Calculated properties

Calculations on a Ga atom (bonded to 4 O; 3.55 Å from the defect) at an O vacancy (charge 0; the missing O was bonded to 2 In and 2 Zn; nearest metals Zn at 1.5 Å, Zn at 1.9 Å, In at 1.9 Å, In at 2.4 Å and Ga at 3.5 Å) in amorphous InGaZnO4 cooled from the melt at 270 K/ps with LAK on r2SCAN geometries (remark: such values missed their lab check; a learned potential made the glass) yield a ⁷¹Ga quadrupolar coupling constant C_Q of 9.0 MHz.

With HSE06, we obtain for Al2O3/Ge(001) interface with a nearby oxygen vacancy (d = 3.5 Å into a-Al2O3 from interface #1, Ge(001) (upper face)/Al2O3, site CN = 3 (to Al)) (remark: one site in one model; one charge is only metastable; includes a wider rearrangement of the stack; not converged with the cell's size; a lower structure may be missing; this method missed its lab check) a (+2/0) charge transition level above the VBM of amorphous Al2O3 of 3.77 eV and a thermodynamic transition level (+2/0), energy below the conduction band minimum of amorphous Al2O3 of 1.67 eV.

With optB88-vdW//rev-vdW-DF2, we obtain for the surface reaction CH3C(CH)NCCH_ads → CH3C(C)NCCH_ads + H_ads on CoSi(100), Co/Si termination (remark: not checked against measurements) a reaction energy with each species adsorbed separately of 0.67 eV.

With transition-state theory on HSE06-D3(BJ)//r2SCAN+rVV10, we obtain for methoxo(methyl)bis(methylcyclopentadienyl)hafnium adsorbed on NH2/NH-terminated amorphous Si3N4 (4.3 NH2/nm², 4.3 NH/nm²) (at a gas pressure of 10 Pa, in a 1.16 nm² simulation cell) (remark: not checked against measurements; one patch of a glass that a learned potential made; the slab has a lower form) a log10 of the fractional coverage of physisorbed or chemisorbed intact molecules in equilibrium with the gas at 250 °C, not counting reactions of -5.1.

Calculations on tin impurity at the CSL Σ7 (21-30)[0001] symmetric tilt boundary in close-packed hexagonal ruthenium (solute replacing Ru at 2.3 Å from the GB plane, coverage of 1 atom per 0.61 nm²) with r2SCAN (remark: this method missed its lab check) yield a ΔE_seg (bulk Ru substitutional reference, negative = exothermic segregation) of -0.83 eV.

Calculations on SiH2/CoSi2(110) with mixed Co/Si termination with r2SCAN+rVV10//rev-vdW-DF2 (remark: the same calculation in rev-vdW-DF2 missed its lab check) yield a reaction energy of formation from gaseous SiH4 and gaseous H2 of -0.96 eV.

With r2SCAN on r2SCAN+rVV10 geometries, we obtain for a (001)-oriented freestanding β-Ga2O3 (C2/m) film 6 cation layers thick (indices referred to a 12.2 × 3.0 × 5.8 Å cell, in-plane lattice parameters optimized, as-cut areas used, clean surfaces) (remark: not checked against measurements) a surface energy (mean of both faces) of 1.60 J/m², an energy relative to the bulk β (C2/m) phase of 310.4 meV per cation and a magnitude of the vacuum-level offset between the two faces of 0.00 eV.

With PBEsol ΔSCF on r2SCAN+rVV10 geometries, we obtain for a surface W atom (bonded to 2 H and 10 W, and to 2 C of the adsorbate; 0.2 Å above the adsorbate-free surface's top heavy atom) beside intact adsorbed (2,4-dimethylpentadienyl)(ethylcyclopentadienyl)ruthenium on W(110) (clean surface) (areal coverage of 0.88 per square nanometer) (remark: its lab check passed, but had no case like this; partly dissociated, with a bond stretched by over 18%) a binding energy of the W 4f7/2 photoemission line (zero at the Fermi level, calibrated using one measured line) of 31.61 eV and a tungsten 4f7/2 core-electron binding energy shift (ΔCEBE) from the same level in the substrate of 0.21 eV.

Calculations on an O vacancy holding two H in amorphous In-Ga-Zn oxide (In:Ga:Zn = 4:2:3) (per-site values, averaged) with r2SCAN + transition-state theory (remark: a learned potential made the glass; not checked against measurements; in r2SCAN it would probably ionise first at some sites) yield a common logarithm of the jump frequency in s⁻¹ for the lowest-barrier H migration step among metal cations, charge state 0, at 100 °C of 4.9, a common logarithm of the jump frequency in s⁻¹ for the lowest-barrier H migration step among metal cations, charge state 0, at 250 °C of 7.3 and a common logarithm of the jump frequency in s⁻¹ for the lowest-barrier H migration step among metal cations, charge state 0, at 400 °C of 8.3.

With PBEsol, we obtain for LuNi4P2 (space group P4_2/mnm) (geometry optimized at the r²SCAN level) an areal ballistic conductance for transport normal to the (001) plane of 0.536 ×10¹⁵ S/m², an areal ballistic conductance for transport normal to the (100) plane of 0.386 ×10¹⁵ S/m², an areal ballistic conductance for transport normal to the (110) plane of 0.406 ×10¹⁵ S/m², an areal ballistic conductance for transport normal to the (101) plane of 0.515 ×10¹⁵ S/m² and an areal ballistic conductance for transport normal to the (111) plane of 0.499 ×10¹⁵ S/m².

With PBE0-D3(BJ)/SMD//B3LYP-D4 with no outer waters, we obtain for the aqueous conversion of [NiCl2(H2O)4]⁺ (octahedral, doublet) to [NiCl2(H2O)3]⁺ (square pyramidal, quartet) (balanced by liquid water) (remark: not checked against measurements; spin-contaminated) a standard Gibbs energy change at 25 °C of 35.5 kJ/mol.

With PBEsol ΔSCF on r2SCAN geometries, we obtain for Mo incorporated on the Zn sublattice in zinc monoxide (charge +4, atom: Zn with 4 O at 1.90 to 2.37 Å, 3.3 Å from the defect) (remark: such values missed their lab check, which had only other elements) a Zn 2p BE shift vs. pristine crystal of 1.95 eV.

With r2SCAN+rVV10, we obtain for a stack of MoS2, MoS2 and WS2 (bottom to top) in AbA CaC BcB stacking (sites lettered from the bottom, anions in capitals, strained to a common lattice) (remark: not checked against measurements) an absolute Γ-point VBM position (referenced to the vacuum above) of -5.468 eV, a VBM weight on layer 1 from the bottom of 20 %, a VBM weight on layer 2 from the bottom of 54 %, a VBM weight on layer 3 from the bottom of 26 %, a K-point conduction-band minimum (CBM) measured from the upper-surface vacuum level of -4.308 eV and a contribution of layer 1 from the bottom to the conduction band minimum of 0.00 %.

Calculations on a coherent epitaxial Ta film on Pt(111) with rev-vdW-DF2 (remark: the same calculation in r2SCAN+rVV10 missed its lab check on wetting) yield an incremental formation energy per atom of layer 1 vs. unstrained bulk metal (negative values indicate wetting) of -0.04 eV, a ΔE per atom for adding monolayer 2 from unstrained bulk metal of -0.06 eV, a ΔE per atom for adding monolayer 3 from unstrained bulk metal of 0.23 eV, an energy per unit area to cover the bare substrate with one monolayer taken from the bulk metal of -0.10 J/m², an E_b(1 ML) = (E_slab + N E_atom − E_ML/slab)/N of 8.30 eV and an energy per atom for the first ML to go subsurface, under the outermost substrate layer of -1.43 eV.

With PBEsol on r2SCAN+rVV10 geometries, we obtain for a freestanding Hf0.5Zr0.5O2 membrane with (101) faces and 8 cation layers, derived from the polar oIII polymorph (Pca2_1) (polar axis c, Hf and Zr in alternate planes, at -1.5% biaxial strain, bare, faces named by its polarization as cut) (remark: not checked against measurements; the film left that phase as it relaxed, and what it became depends on the search) a (E_slab − N·E_bulk)/(2A), with E_bulk at the same strain as the slab of 1.826 J/m², a ΔE vs. unstrained bulk m-phase (P21/c) of 579.2 meV per cation and a vacuum level on the side the polarization points toward minus that on the opposite side of 0.18 eV.

Calculations on gaseous Ir(CO)(OH2) (name: aqua(carbonyl)iridium) with ωB97M-V//ωB97X-D3(BJ) (remark: not checked against measurements) yield an IP_ad of 7.54 eV.

With r2SCAN+rVV10, we obtain for isobutene adsorbed on hydroxylated α-Al2O3(0001), with 15.3 bridging OH per nm² (coverage 0.73 per nm², intact) a min. nonbonded d(C···H), C in adsorbate, H in surface of 2.37 Å.

With LAK ΔSCF on r2SCAN geometries, we obtain for a Ga atom (neighbours O at 1.81, 1.83 and 1.84 Å; H at 1.68 Å; nearest metal Ga at 2.86 Å; 1.68 Å from the defect) at an O vacancy holding two H (charge +2; as one H on metal and a hydroxyl; the missing O was bonded to 2 Ga and 1 Zn; nearest metals Ga at 1.9 Å, Ga at 2.0 Å, Zn at 2.9 Å, Ga at 3.3 Å and Ga at 3.3 Å) in amorphous multicomponent oxide with In, Ga and Zn cations in a mole ratio of 1:3:2 (remark: not checked against measurements; a learned potential made the glass; without the cell's charged background, about 0.2 eV higher per unit of positive charge) a XPS chemical shift ΔE_b of the Ga 2p level relative to its mean in the defect-free film of 0.77 eV.

Calculations on gaseous BF3(thf) (name: trifluoro(tetrahydrofuran)boron) with ωB97X-D3(BJ) yield a largest F–B–O bond angle of 104 deg.

With B2GP-PLYP-D3(BJ)//ωB97X-D3(BJ), we obtain for dissociative electron attachment to gas-phase SiF3Cl yielding SiF2Cl⁻ + F (remark: not checked against measurements) a thermodynamic threshold energy at 0 K of 4.27 eV.

With ωB97M-V/SMD//B3LYP-D4, we obtain for the second transition state in the aqueous cleavage of the Al-O bond of Al(OH)2(H2O)-OSi(OH)3 (a cluster model of a silicate of Al) by H3PO4 (3 further explicit waters, etchant at 1 mol/L, a path on which the metal first binds the new group; at this point: 2 H transfers) an Al-O WBO (bond to leaving group) of 0.56, an IAO charge on the central Al atom of 1.51 e and a net atomic charge of the leaving O from IAO population analysis of -1.07 e.

Calculations on a Cl atom (bonded to 3 Ir of the surface) of reacted HCl (split into Cl (on Ir) and H (on Ir)) on Ir(111) (clean surface) (areal coverage of 0.98 per square nanometer) with RPBE ΔSCF on r2SCAN+rVV10 geometries (remark: other products may be lower) yield a binding energy of the Cl 2p3/2 photoemission line (zero at the Fermi level, calibrated using one measured line) of 198.89 eV.

With HSE06 on r2SCAN geometries, we obtain for an H atom (neighbours Ga at 1.69 Å (which has 3 O), Zn at 1.73 Å (2 O); nearest O at 2.72 and 2.74 Å) at an O vacancy holding one H (charge 0; as H on metal; the missing O was bonded to 1 Ga and 3 Zn; nearest metals Zn at 1.8 Å, Ga at 1.9 Å, Zn at 2.2 Å, Zn at 2.7 Å and Zn at 3.5 Å) in amorphous multicomponent oxide with In, Ga and Zn cations in a mole ratio of 1:3:6 (remark: a learned potential made the glass; it may ionize in a larger cell; this form is never the stable one in HSE06) a s-projected atomic spin population (PAW sphere) of 0.015 electrons.

With PBEsol ΔSCF on r2SCAN+rVV10 geometries, we obtain for a surface Cu atom (bonded to 9 Cu, and to Br of the adsorbate; level with the adsorbate-free surface's top heavy atom; one of 4 alike) beside intact adsorbed TiBr4 on Cu(111) (clean surface) (areal coverage of 1.14 per square nanometer) (remark: its lab check passed, but had no case like this) a binding energy of the Cu 2p3/2 photoemission line (zero at the Fermi level, calibrated using one measured line) of 932.62 eV and a copper 2p3/2 core-electron binding energy shift (ΔCEBE) from the same level in the substrate of -0.19 eV.